DFT results

TaP (I41md, No. 109), freestanding (001) thin film (t = 1.14 nm), 8 atomic layers thick, inequivalent surfaces, Ta-terminated top covered by an ordered nitrogen overlayer at 9 atoms nm⁻², T = 300 K, current ∥ the less conductive in-plane ⟨100⟩ axis by RPBE on rescaled r²SCAN geometries (remark: not checked against measurements; for the clean film: functionals differ widely on its moments) → ballistic conductance ratio G/G_clean (same crystallographic direction) 0.827
NbP (I41md, No. 109), freestanding (112) thin film (t = 0.66 nm), 6-atomic-layer slab with inequivalent surfaces, ordered O overlayer adsorbed on the Nb-terminated top at a coverage of 3.4 atoms nm⁻², current in the [1-10] direction at 300 K by RPBE on rescaled r²SCAN geometries (remark: not checked against measurements; for the clean film: functionals differ widely on its moments) → ballistic conductance ratio G/G_clean (same crystallographic direction) 0.567